First-principles data

1. WCl6 adsorbed on hydroxylated anatase TiO2(001), with 4.7 terminal OH per nm², coverage 0.78 per nm², intact: r²SCAN+rVV10 (remark: the real surface's reconstruction is left out) d_min(Cl_ads···Ti_surf), nonbonded 3.44 Å, largest change in W-Cl bond length on adsorption 0.036 Å